Computed values

alpha-quartz SiO2 (P3221), Al on Si's site next to F on O's site, charge -1, spin 1/2, about C1 symmetry, nucleus: F with 1 Al at 1.76 Å, part of the defect, 2.08 Å from the atom with the most spin by HSE (remark: this charge is never the stable one; in a test radical the isotropic part was over 25% off the all-electron value) -> principal value of A(¹⁹F) with the smallest magnitude 750 MHz, ¹⁹F hyperfine A-tensor eigenvalue with the second-largest absolute value 755 MHz, largest-magnitude principal value of the ¹⁹F hyperfine tensor 1391 MHz, core contribution to the ¹⁹F Fermi-contact hyperfine coupling -132 MHz
tricarbonyl(1,3-cyclohexadiene)ruthenium adsorbed on Si0.5Ge0.5(100)-(2×1), with one H on each dimer atom, coverage 0.82 per nm², intact by r2SCAN+rVV10 (remark: one random arrangement of the alloy) -> minimum nonbonded O(ads)···Ge(surf) distance 3.41 Å
the aqueous cleavage of the Si-O bond of Si(OH)2F-OSi(OH)3 (a cluster model of SiO2) by OH⁻ with N(CH3)4⁺, 3 further explicit waters, etchant at 1 mol/L, its parts already together, associative path by B3LYP-D4/C-PCM (remark: this method missed its lab check) -> free energy difference at 25 °C between the two points that fix the ωB97M-V barrier (upper minus lower) 56.0 kJ/mol
transition state of the gas-phase reaction HfCpCl3 + SiH(OSiH3)3 → Hf(Si(OSiH3)3)CpCl2 + HCl, singlet path; second reactant: a molecular model of a hydride; surface modeled: silica by ωB97X-D3(BJ) (remark: another of the model's groups binds in the highest saddle, which may lie too low) -> imaginary frequency magnitude 462 cm⁻¹, d(Hf–Si) of the additional bond between the reactants 3.51 Å, Hf-Si MBO (additional reactant–reactant bond) 0.14, d(Hf–H) of the additional bond between the reactants 2.38 Å, Hf-H MBO (additional reactant–reactant bond) 0.20, overall charge on the first reactant's atoms by Hirshfeld (stockholder) partitioning 0.10 e